Relaxed structures from a DFT study of these cases:
- a Si dangling bond (backed by two O and one Si) with P in place of the Si near the interface of SiO2 on Si(111)
- a Si dangling bond (backed by two O and one Si) near the interface of SiO2 on Si(111)

They can include metastable forms and reference structures, such as a clean host or a free molecule. Learned potentials proposed many of the starting structures, and made any amorphous part.

A periodic cell (H5O85PSi181, charge -1, net moment 1 μB), relaxed in r2SCAN:
272
Lattice="11.5491 0 0 0 13.3358 0 -0.2515 0.7446 30.4363" pbc="T T T"
Si 7.607 0.21 0.648
Si 9.523 3.632 0.551
Si 11.427 0.288 0.692
Si 1.942 3.459 0.735
Si 0.018 6.903 0.721
Si 3.736 6.941 0.724
Si 1.839 10.284 0.716
Si 5.595 10.336 0.691
Si 9.574 10.268 0.67
Si 3.77 0.396 0.78
Si 5.656 3.605 0.815
Si 7.601 6.859 0.843
Si 7.578 9.173 1.349
Si 7.631 2.471 1.393
Si 11.442 2.516 1.431
Si 1.838 12.528 1.436
Si 1.883 5.725 1.483
Si 9.596 5.813 1.477
Si 11.479 9.141 1.481
Si 3.738 9.159 1.518
Si 5.664 12.53 1.499
Si 9.531 12.478 1.482
Si 5.641 5.825 1.574
Si 3.803 2.506 1.752
Si 7.635 2.478 3.786
Si 11.46 2.5 3.814
Si 1.863 5.78 3.849
Si 9.577 5.809 3.836
Si 11.468 9.146 3.836
Si 7.608 9.164 3.754
Si 1.839 12.504 3.813
Si 9.539 12.485 3.837
Si 5.673 5.827 3.909
Si 3.764 9.157 3.865
Si 5.683 12.504 3.857
Si 3.781 2.493 4.043
Si 9.546 1.376 4.611
Si 7.632 4.704 4.598
Si 11.48 4.7 4.646
Si 1.841 8.02 4.612
Si 9.527 8.046 4.594
Si 5.703 8.063 4.631
Si 3.754 11.387 4.634
Si 7.611 11.367 4.605
Si 11.47 11.376 4.611
Si 1.814 1.368 4.66
Si 5.734 1.371 4.673
Si 3.769 4.725 4.728
Si 1.828 1.362 7.019
Si 5.724 1.366 7.019
Si 9.549 1.374 6.977
Si 7.638 4.711 6.962
Si 11.483 4.705 6.997
Si 1.852 8.03 6.969
Si 9.543 8.043 6.969
Si 5.71 8.057 6.99
Si 3.767 11.38 6.998
Si 7.626 11.363 6.971
Si 11.47 11.373 6.973
Si 3.777 4.717 7.056
Si 7.64 0.242 7.774
Si 11.452 0.247 7.791
Si 3.776 0.265 7.788
Si 1.847 3.59 7.792
Si 5.725 3.598 7.767
Si 9.552 3.597 7.757
Si 3.782 6.946 7.78
Si 7.625 6.93 7.774
Si 11.476 6.934 7.76
Si 1.837 10.249 7.755
Si 5.701 10.273 7.78
Si 9.551 10.261 7.77
Si 1.859 3.591 10.14
Si 5.742 3.595 10.113
Si 9.562 3.601 10.109
Si -0.05 6.933 10.122
Si 3.792 6.931 10.128
Si 7.635 6.932 10.144
Si 1.84 10.238 10.112
Si 5.714 10.266 10.141
Si 9.563 10.262 10.14
Si 7.639 13.575 10.127
Si 3.785 0.262 10.156
Si 11.456 13.579 10.152
Si -0.079 2.48 10.896
Si 3.811 2.511 10.889
Si 7.658 2.462 10.889
Si 1.875 5.814 10.916
Si 5.705 5.805 10.916
Si 9.577 5.827 10.892
Si 3.776 9.151 10.891
Si 7.645 9.159 10.932
Si 1.845 12.455 10.885
Si 5.716 12.48 10.938
Si -0.078 9.135 10.951
Si 9.533 12.471 10.968
Si -0.066 2.482 13.242
Si 3.833 2.536 13.237
Si 7.68 2.456 13.239
Si 9.602 5.83 13.242
Si 3.775 9.146 13.234
Si 1.839 12.438 13.232
Si 1.898 5.81 13.281
Si 5.707 5.793 13.278
Si -0.085 9.124 13.332
Si 7.658 9.161 13.301
Si 5.719 12.479 13.306
Si 9.51 12.478 13.346
Si 1.904 1.363 13.843
Si 7.684 4.69 13.938
Si 5.733 1.398 14.02
Si -0.033 4.702 14.032
Si 5.711 8.039 13.965
Si 3.777 11.353 14.026
Si 9.589 1.378 14.123
Si 1.878 8.024 14.069
Si -0.11 11.364 14.072
Si 3.793 4.718 14.187
Si 9.535 8.004 14.158
Si 7.597 11.347 14.21
Si 1.948 1.338 16.127
Si 7.723 4.659 16.252
Si 5.709 8.036 16.285
Si 5.734 1.41 16.361
Si 0.012 4.707 16.384
Si 1.905 8.027 16.431
Si 3.746 11.342 16.372
Si 11.381 11.357 16.429
Si 9.624 1.397 16.518
Si 3.805 4.718 16.635
Si 9.501 7.944 16.567
Si 7.548 11.323 16.643
Si 3.819 13.581 17.037
Si 1.773 10.273 17.096
Si 0.09 13.614 17.073
Si 1.845 3.443 17.154
Si 5.839 3.633 17.167
Si 9.645 3.67 17.235
Si 7.473 6.79 17.17
Si -0.01 6.916 17.217
Si 7.618 13.644 17.183
Si 3.873 7.027 17.319
Si 5.541 10.146 17.304
Si 9.501 10.167 17.337
H 3.774 13.615 18.517
O 1.56 2.992 18.737
O 6.94 6.47 18.728
O 1.65 10.321 18.735
O 0.574 13.779 18.657
O 7.414 0.563 18.808
O 6.205 3.862 18.777
O 9.774 3.903 18.882
O 4.146 7.396 18.934
O 5.165 9.844 18.914
O 9.569 9.973 18.991
Si 1.223 1.63 19.55
P 0.275 6.726 19.53
Si 6.609 5.167 19.659
O 10.252 6.348 19.909
Si 4.483 8.7 19.872
O 0.459 8.292 20.009
Si 1.541 9.536 20.129
O 7.949 11.687 20.065
Si 9.578 4.858 20.182
Si 8.023 13.293 20.158
O 2.559 1.098 20.288
O 9.539 13.802 20.342
Si 8.871 10.398 20.385
O 7.99 4.927 20.477
O 3.045 9.089 20.526
O 0.144 1.924 20.711
O 5.351 5.356 20.674
O 7.937 9.252 21.036
O 5.473 8.505 21.163
O 1.024 10.598 21.218
Si 10.642 0.923 21.424
O 7.209 13.788 21.43
O 10.269 4.266 21.5
O 9.971 10.772 21.489
O 4.786 1.421 21.566
Si 3.186 1.479 21.718
H 1.348 6.423 21.686
O -0.154 12.923 21.935
Si 6.672 9.181 22.048
Si -0.166 11.306 22.035
O 2.728 2.973 22.159
Si 5.213 5.511 22.279
Si 6.046 0.894 22.415
O 10.017 1.855 22.605
O 1.325 6.721 22.608
O 6.286 10.66 22.587
O 6.655 6.112 22.677
O 3.952 6.434 22.739
Si 10.471 3.409 22.85
O 2.667 13.782 22.863
O 5.144 4.106 23.078
O 0.449 3.438 23.298
O 5.568 13.01 23.332
O 6.645 2.022 23.388
O 7.059 8.437 23.457
Si 2.018 3.394 23.564
Si 2.55 6.322 23.583
O -0.016 10.892 23.572
Si 6.03 11.581 23.887
Si 7.01 6.919 24.016
O 9.687 4.087 24.072
O 2.509 4.802 24.12
Si 6.02 3.283 24.155
Si 2.279 0.708 24.424
O 8.409 6.375 24.647
O 2.379 2.293 24.689
O 0.748 13.627 24.67
O 7.237 4.085 24.815
O 4.813 11.046 24.799
O 2.337 7.191 24.938
O 2.287 10.88 24.939
O 7.331 11.75 24.851
H 9.859 13.098 24.861
Si 0.701 10.605 24.978
Si 8.655 4.807 25.054
O 5.777 6.621 25.05
O 0.538 9.055 25.325
O 5.048 2.84 25.365
O 3.302 13.239 25.378
Si 3.536 11.649 25.588
Si 11.103 13.089 25.627
Si 1.445 7.945 26.057
O 0.018 11.588 26.068
Si 7.536 11.982 26.446
O 9.121 4.679 26.597
Si 5.721 6.264 26.638
O 7.515 13.551 26.827
O 10.923 0.676 26.928
Si 5.087 3.247 26.932
O 0.337 7.129 26.942
O 8.938 11.304 26.892
O 5.797 4.702 27.034
O 2.469 8.584 27.148
O 7.027 7.032 27.156
O 3.75 11.421 27.177
O 4.345 6.782 27.273
O 6.356 11.261 27.253
O 3.621 3.313 27.579
O 5.905 2.122 27.74
O 8.469 2.441 27.767
O 10.928 3.176 27.824
O 10.627 9.378 27.797
O 1.551 1.774 27.917
Si 9.412 3.734 27.884
Si 7.306 1.36 27.952
Si -0.049 1.675 28.045
Si 3.744 8.079 28.007
O 4.893 9.211 28.011
Si 5.015 10.82 27.999
O 9.461 7.057 28.082
Si 10.905 7.786 28.063
Si 9.306 10.279 28.088
O 8.061 9.245 28.241
Si 7.963 7.632 28.291
Si 2.679 2.635 28.692
O 9.188 4.453 29.322
O 7.344 0.739 29.439
O 11.066 1.076 29.48
O 0.012 7.605 29.522
O 3.347 7.702 29.515
O 9.458 11.117 29.456
O 5.067 11.342 29.514
O 3.505 1.577 29.611
O 1.978 3.817 29.573
O 7.267 7.226 29.673
H 1.605 10.987 29.659
H 5.238 4.366 29.769

A periodic cell (H5O85PSi181, charge -3, net moment 1 μB), relaxed in r2SCAN:
272
Lattice="11.5491 0 0 0 13.3358 0 -0.2515 0.7446 30.4363" pbc="T T T"
Si 9.513 3.639 0.571
Si 7.583 0.206 0.672
Si 11.405 0.284 0.709
Si 1.927 3.456 0.739
Si 0.006 6.907 0.729
Si 3.731 6.948 0.739
Si 1.815 10.283 0.732
Si 5.573 10.342 0.704
Si 9.548 10.264 0.691
Si 3.749 0.393 0.793
Si 5.639 3.604 0.823
Si 7.592 6.866 0.856
Si 7.617 2.47 1.4
Si 11.428 2.513 1.442
Si 7.553 9.174 1.37
Si 1.873 5.724 1.482
Si 9.585 5.817 1.491
Si 11.457 9.138 1.497
Si 3.718 9.162 1.534
Si 1.818 12.526 1.45
Si 5.642 12.528 1.522
Si 9.51 12.473 1.5
Si 5.633 5.824 1.583
Si 3.787 2.504 1.76
Si 7.62 2.466 3.792
Si 11.446 2.489 3.825
Si 9.562 5.799 3.847
Si 7.585 9.152 3.772
Si 1.821 12.493 3.826
Si 1.849 5.769 3.85
Si 5.66 5.816 3.918
Si 3.744 9.148 3.879
Si 11.449 9.133 3.851
Si 5.662 12.491 3.876
Si 9.52 12.471 3.854
Si 3.765 2.482 4.05
Si 9.534 1.362 4.616
Si 7.621 4.688 4.601
Si 11.469 4.688 4.649
Si 1.825 8.003 4.618
Si 5.683 8.047 4.64
Si 9.51 8.032 4.601
Si 3.736 11.374 4.646
Si 7.594 11.352 4.619
Si 11.456 11.36 4.619
Si 1.801 1.356 4.663
Si 5.72 1.359 4.675
Si 3.757 4.713 4.729
Si 1.818 1.345 7.02
Si 5.709 1.342 7.02
Si 9.539 1.349 6.98
Si 7.624 4.684 6.963
Si 11.47 4.684 7.001
Si 1.834 8.004 6.977
Si 5.69 8.031 6.999
Si 9.527 8.016 6.972
Si 7.609 11.336 6.983
Si 11.459 11.348 6.979
Si 3.749 11.356 7.009
Si 3.763 4.697 7.057
Si 3.763 0.243 7.787
Si 7.629 0.216 7.77
Si 11.45 0.223 7.784
Si 1.837 3.571 7.794
Si 5.71 3.572 7.76
Si 9.542 3.57 7.754
Si 3.764 6.92 7.791
Si 7.61 6.899 7.769
Si 11.459 6.909 7.767
Si 1.824 10.22 7.763
Si 5.683 10.244 7.784
Si 9.541 10.23 7.767
Si 1.851 3.567 10.144
Si 5.729 3.557 10.102
Si 9.556 3.562 10.104
Si -0.068 6.897 10.13
Si 3.772 6.892 10.142
Si 7.622 6.887 10.135
Si 1.83 10.198 10.121
Si 5.696 10.224 10.144
Si 9.56 10.216 10.132
Si -0.084 13.547 10.141
Si 7.634 13.537 10.121
Si 3.776 13.568 10.154
Si -0.08 2.446 10.891
Si 7.648 2.425 10.876
Si 3.801 2.48 10.894
Si 1.851 5.784 10.94
Si 5.692 5.761 10.907
Si 9.561 5.782 10.895
Si 3.761 9.108 10.913
Si 7.635 9.113 10.911
Si 1.847 12.416 10.891
Si 5.706 12.443 10.921
Si 9.546 12.43 10.928
Si -0.084 9.095 10.967
Si -0.067 2.445 13.236
Si 7.665 2.41 13.222
Si 3.817 2.506 13.245
Si 9.575 5.771 13.246
Si 1.851 12.387 13.241
Si 5.688 5.737 13.266
Si 1.852 5.782 13.313
Si 3.755 9.089 13.263
Si 7.647 9.101 13.271
Si 5.709 12.433 13.282
Si 9.542 12.425 13.288
Si -0.092 9.073 13.355
Si 1.898 1.316 13.851
Si 5.72 1.348 14.003
Si 7.656 4.633 13.956
Si 5.705 7.974 13.951
Si 9.584 1.317 14.06
Si -0.073 4.649 14.077
Si 9.512 7.946 14.149
Si -0.096 11.316 14.085
Si 3.788 11.298 14.051
Si 7.625 11.31 14.106
Si 3.758 4.702 14.189
Si 1.859 7.985 14.151
Si 1.955 1.308 16.137
Si 5.72 1.353 16.342
Si 7.676 4.571 16.279
Si 5.726 7.968 16.266
Si 9.624 1.308 16.43
Si -0.066 4.665 16.447
Si -0.124 11.308 16.449
Si 3.793 11.268 16.406
Si 9.475 7.867 16.547
Si 1.858 8.001 16.543
Si 7.635 11.303 16.49
Si 3.752 4.758 16.634
Si 3.82 13.521 17.038
Si 1.817 3.436 17.148
Si 5.725 3.582 17.122
Si 0.089 13.577 17.065
Si 7.63 13.582 17.12
Si 9.575 3.514 17.231
Si 7.451 6.694 17.213
Si 5.718 10.121 17.18
Si 1.807 10.254 17.199
Si -0.068 6.873 17.313
Si 9.516 10.102 17.277
Si 3.874 7.106 17.403
H 3.787 13.584 18.519
O 0.52 0.463 18.658
O 1.567 2.986 18.736
O 5.907 3.785 18.76
O 6.87 6.323 18.752
O 5.709 9.831 18.818
O 1.688 10.418 18.812
O 7.46 13.746 18.755
O 9.552 3.449 18.901
O 9.478 9.887 18.919
O 4.207 7.634 18.97
Si 1.196 1.637 19.547
O 9.756 5.971 19.497
P 11.313 6.621 19.587
Si 6.415 5.036 19.658
Si 4.811 8.908 19.829
Si 9.298 4.53 20.095
O 8.102 11.67 20.224
Si 8.078 13.273 20.151
O 9.569 0.506 20.322
O 2.523 1.072 20.28
Si 1.997 9.83 20.307
O 3.633 9.811 20.434
Si 9.072 10.388 20.394
O 7.728 4.548 20.469
O 1.352 8.433 20.583
O 0.135 1.967 20.717
O 5.218 5.354 20.708
O 5.765 8.526 21.111
O 10.405 10.75 21.195
O 8.237 9.307 21.259
O 1.496 11.049 21.295
O 7.208 13.856 21.349
Si 10.637 0.964 21.432
O 4.768 1.434 21.515
O 10.082 4.228 21.464
Si 3.169 1.501 21.685
H 1.387 7.627 21.729
Si 0.094 11.411 21.974
O -0.156 13.012 22.017
O 2.723 3.01 22.083
Si 6.86 9.212 22.103
Si 6.049 0.938 22.346
Si 5.162 5.575 22.311
O 9.959 1.862 22.607
O 1.34 7.017 22.595
O 6.378 10.67 22.631
O 6.643 6.131 22.667
Si 10.407 3.418 22.817
O 3.971 6.563 22.785
O 2.673 13.844 22.875
O 5.083 4.185 23.15
O 0.406 3.45 23.168
O 6.613 2.089 23.314
O 5.622 13.046 23.278
Si 1.974 3.484 23.449
Si 2.494 6.487 23.522
O 7.135 8.439 23.519
O 0.068 10.887 23.497
Si 6.069 11.633 23.881
O 2.379 4.927 23.95
Si 7.024 6.911 24.019
Si 5.992 3.308 24.149
O 9.695 4.075 24.096
Si 2.284 0.819 24.423
O 2.357 2.42 24.619
O 8.414 6.351 24.653
O 0.764 13.725 24.71
O 7.23 4.071 24.828
O 4.833 11.15 24.797
H 9.868 13.167 24.825
Si 0.735 10.641 24.931
O 2.313 10.969 24.946
O 7.353 11.811 24.868
O 2.389 7.198 25.007
Si 8.649 4.789 25.066
O 5.79 6.627 25.056
O 0.585 9.102 25.325
O 5.056 2.804 25.369
O 3.313 13.348 25.381
Si 3.555 11.754 25.582
Si 11.102 13.132 25.606
O 0 11.617 25.997
Si 1.467 7.979 26.066
Si 7.544 12.024 26.463
O 9.109 4.667 26.613
Si 5.71 6.272 26.638
O 7.52 13.593 26.844
O 10.893 0.667 26.944
Si 5.064 3.238 26.928
O 0.337 7.172 26.941
O 8.944 11.344 26.911
O 5.746 4.705 27.022
O 7.033 6.997 27.173
O 2.459 8.625 27.188
O 3.771 11.509 27.172
O 4.354 6.823 27.285
O 6.367 11.304 27.274
O 3.593 3.284 27.567
O 5.89 2.138 27.764
O 8.452 2.459 27.835
O 10.915 3.17 27.842
O 10.623 9.408 27.807
O 1.528 1.755 27.93
Si 9.407 3.745 27.912
Si 7.288 1.377 27.987
Si 3.748 8.118 28.016
O 4.887 9.262 27.991
Si 5.012 10.869 28
Si -0.073 1.663 28.061
O 9.467 7.078 28.08
Si 10.908 7.816 28.066
Si 9.292 10.294 28.092
O 8.049 9.252 28.196
Si 7.964 7.64 28.288
Si 2.659 2.62 28.698
O 9.198 4.485 29.339
O 7.308 0.729 29.461
O 11.04 1.066 29.494
O 0.005 7.627 29.528
O 3.374 7.734 29.527
O 9.419 11.11 29.475
O 5.049 11.363 29.525
O 3.487 1.566 29.618
O 1.964 3.808 29.574
O 7.273 7.259 29.678
H 1.578 10.985 29.674
H 5.219 4.366 29.777

A periodic cell (H5O85PSi181), relaxed in r2SCAN:
272
Lattice="11.5491 0 0 0 13.3358 0 -0.2515 0.7446 30.4363" pbc="T T T"
Si 9.536 3.628 0.545
Si 7.619 0.205 0.64
Si 11.439 0.284 0.685
Si 1.955 3.453 0.729
Si 0.028 6.898 0.714
Si 3.746 6.936 0.717
Si 1.853 10.278 0.71
Si 5.606 10.332 0.682
Si 9.586 10.264 0.663
Si 3.782 0.39 0.771
Si 5.671 3.6 0.808
Si 7.613 6.853 0.838
Si 7.59 9.168 1.34
Si 7.644 2.466 1.386
Si 11.455 2.511 1.425
Si 1.85 12.522 1.427
Si 1.893 5.719 1.476
Si 9.608 5.809 1.473
Si 11.491 9.136 1.473
Si 3.751 9.153 1.512
Si 5.677 12.525 1.492
Si 9.544 12.474 1.475
Si 5.652 5.82 1.567
Si 3.818 2.501 1.744
Si 7.619 9.159 3.745
Si 7.647 2.474 3.779
Si 11.472 2.496 3.807
Si 1.874 5.775 3.842
Si 9.587 5.804 3.831
Si 11.479 9.141 3.828
Si 1.85 12.499 3.804
Si 5.694 12.499 3.85
Si 9.55 12.481 3.83
Si 5.683 5.822 3.901
Si 3.775 9.152 3.858
Si 3.793 2.488 4.035
Si 9.556 1.371 4.607
Si 7.641 4.7 4.593
Si 11.489 4.696 4.642
Si 1.851 8.016 4.607
Si 9.536 8.043 4.589
Si 5.713 8.059 4.626
Si 3.764 11.383 4.628
Si 7.621 11.363 4.6
Si 11.48 11.372 4.606
Si 1.824 1.364 4.654
Si 5.744 1.367 4.67
Si 3.778 4.72 4.723
Si 1.836 1.36 7.014
Si 5.732 1.363 7.015
Si 9.557 1.371 6.972
Si 7.644 4.708 6.958
Si 11.49 4.702 6.993
Si 1.859 8.027 6.964
Si 9.55 8.041 6.965
Si 5.718 8.053 6.986
Si 3.775 11.377 6.993
Si 7.634 11.361 6.967
Si 11.478 11.371 6.968
Si 3.785 4.713 7.051
Si 7.646 0.24 7.775
Si 11.459 0.246 7.791
Si 3.783 0.263 7.788
Si 1.851 3.588 7.792
Si 5.73 3.596 7.768
Si 9.556 3.595 7.757
Si 3.787 6.943 7.78
Si 7.631 6.928 7.774
Si 11.481 6.932 7.761
Si 1.843 10.248 7.755
Si 5.707 10.27 7.779
Si 9.557 10.259 7.77
Si 1.859 3.592 10.141
Si 5.741 3.596 10.115
Si 9.561 3.601 10.109
Si -0.051 6.933 10.123
Si 3.792 6.932 10.129
Si 7.635 6.933 10.144
Si 1.84 10.241 10.113
Si 5.714 10.266 10.141
Si 9.563 10.263 10.141
Si 7.64 13.576 10.128
Si 3.786 0.262 10.157
Si 11.457 13.581 10.152
Si -0.082 2.482 10.901
Si 3.809 2.512 10.896
Si 7.656 2.463 10.897
Si 1.873 5.815 10.922
Si 5.703 5.807 10.922
Si 9.574 5.828 10.897
Si 3.773 9.154 10.896
Si 7.643 9.161 10.938
Si 1.844 12.458 10.892
Si 5.715 12.482 10.945
Si -0.079 9.138 10.957
Si 9.532 12.474 10.975
Si -0.073 2.486 13.246
Si 3.828 2.539 13.243
Si 7.675 2.46 13.247
Si 9.596 5.834 13.247
Si 3.77 9.151 13.24
Si 1.836 12.443 13.238
Si 1.893 5.814 13.287
Si 5.702 5.798 13.285
Si -0.089 9.13 13.339
Si 7.653 9.165 13.307
Si 5.716 12.483 13.314
Si 9.506 12.482 13.352
Si 1.896 1.369 13.853
Si 7.678 4.695 13.947
Si 5.726 1.402 14.031
Si -0.04 4.707 14.041
Si 5.704 8.044 13.975
Si 3.772 11.359 14.037
Si 9.582 1.383 14.135
Si 1.872 8.029 14.079
Si -0.115 11.37 14.082
Si 3.785 4.723 14.197
Si 9.528 8.009 14.165
Si 7.593 11.352 14.222
Si 1.938 1.345 16.136
Si 7.714 4.665 16.261
Si 5.699 8.044 16.295
Si 5.724 1.416 16.373
Si 0.003 4.716 16.392
Si 1.896 8.034 16.44
Si 3.738 11.35 16.383
Si 11.373 11.364 16.44
Si 9.615 1.402 16.53
Si 3.795 4.724 16.647
Si 9.493 7.95 16.573
Si 7.541 11.33 16.657
Si 3.807 13.589 17.046
Si 1.765 10.28 17.107
Si 0.082 13.62 17.085
Si 1.835 3.45 17.164
Si 5.83 3.64 17.178
Si 9.636 3.677 17.244
Si 7.464 6.796 17.178
Si -0.02 6.925 17.225
Si 7.608 13.651 17.197
Si 3.863 7.034 17.33
Si 5.532 10.153 17.316
Si 9.494 10.17 17.347
H 3.759 13.624 18.526
O 1.548 2.999 18.743
O 6.933 6.476 18.731
O 1.642 10.325 18.741
O 0.572 13.786 18.663
O 7.405 0.573 18.817
O 6.202 3.869 18.782
O 9.768 3.914 18.885
O 4.138 7.404 18.94
O 5.152 9.851 18.92
O 9.569 9.967 18.996
P 0.267 6.736 19.54
Si 1.219 1.637 19.562
Si 6.605 5.174 19.669
O 10.247 6.357 19.913
Si 4.474 8.706 19.884
O 0.449 8.301 20.013
O 7.954 11.69 20.046
Si 1.532 9.543 20.14
Si 9.575 4.865 20.191
Si 8.021 13.295 20.164
O 2.559 1.107 20.29
O 9.534 13.812 20.343
Si 8.867 10.4 20.389
O 7.987 4.934 20.481
O 3.035 9.094 20.533
O 0.138 1.929 20.718
O 5.346 5.363 20.678
O 7.928 9.257 21.035
O 5.468 8.511 21.169
O 1.016 10.608 21.222
Si 10.634 0.93 21.433
O 7.205 13.769 21.44
O 10.271 4.272 21.503
O 9.965 10.778 21.493
O 4.788 1.417 21.565
Si 3.189 1.482 21.722
H 1.358 6.417 21.693
O -0.165 12.93 21.943
Si -0.175 11.313 22.044
Si 6.667 9.188 22.053
O 2.735 2.978 22.163
Si 5.214 5.517 22.286
Si 6.045 0.893 22.421
O 10.009 1.865 22.61
O 1.328 6.726 22.611
O 6.281 10.669 22.585
O 6.656 6.121 22.676
O 3.953 6.44 22.742
Si 10.475 3.416 22.855
O 2.666 13.785 22.864
O 5.148 4.112 23.081
O 0.454 3.436 23.295
O 5.564 13.017 23.347
O 6.652 2.027 23.38
O 7.057 8.445 23.46
Si 2.022 3.397 23.567
Si 2.552 6.326 23.588
O -0.022 10.894 23.578
Si 6.027 11.584 23.891
Si 7.011 6.926 24.017
O 9.698 4.101 24.076
O 2.51 4.806 24.123
Si 6.028 3.286 24.152
Si 2.279 0.709 24.426
O 2.382 2.295 24.692
O 8.41 6.383 24.651
O 0.747 13.63 24.67
O 7.245 4.089 24.813
O 4.812 11.045 24.803
O 7.333 11.747 24.85
O 2.342 7.196 24.941
O 2.286 10.879 24.939
H 9.858 13.096 24.861
O 5.777 6.623 25.049
Si 0.699 10.606 24.982
Si 8.659 4.815 25.055
O 0.535 9.056 25.329
O 5.06 2.836 25.364
O 3.3 13.239 25.38
Si 3.534 11.65 25.588
Si 11.102 13.09 25.626
Si 1.447 7.947 26.057
O 0.02 11.591 26.073
Si 7.539 11.98 26.443
O 9.123 4.682 26.599
Si 5.722 6.266 26.635
O 7.523 13.55 26.825
O 10.922 0.679 26.928
Si 5.097 3.247 26.928
O 0.34 7.125 26.94
O 8.941 11.3 26.891
O 5.803 4.704 27.033
O 7.025 7.038 27.155
O 2.467 8.586 27.152
O 3.75 11.421 27.178
O 4.346 6.782 27.271
O 6.361 11.261 27.254
O 3.631 3.31 27.576
O 5.917 2.125 27.743
O 8.482 2.438 27.773
O 10.938 3.179 27.824
O 10.633 9.375 27.799
Si 7.316 1.359 27.947
O 1.558 1.769 27.915
Si 9.421 3.735 27.88
Si -0.043 1.676 28.039
Si 3.745 8.079 28.002
O 4.895 9.211 28.015
Si 5.018 10.819 27.994
O 9.464 7.055 28.08
Si 10.909 7.782 28.058
Si 9.312 10.276 28.085
Si 7.967 7.631 28.288
O 8.067 9.244 28.254
Si 2.688 2.629 28.684
O 9.2 4.452 29.322
O 7.353 0.734 29.436
O 11.076 1.077 29.477
O 0.016 7.597 29.518
O 3.352 7.698 29.513
O 9.471 11.118 29.454
O 5.072 11.343 29.512
O 3.515 1.572 29.607
O 1.99 3.81 29.572
O 7.277 7.217 29.673
H 1.621 10.978 29.653
H 5.254 4.361 29.763
